compound & symmetry & method & bulk modulus [GPa] \\
\hline
rhombohedral ordered HfGe0.5Sn0.5 & R3m & GGA-PBEsol & 98 \\